Computed values

HSE06+D3(BJ) run on C30H32N2O2 in P-1, at 1 GPa (remark: without LO-TO splitting) finished: highest Γ-point phonon frequency = 3240 cm^-1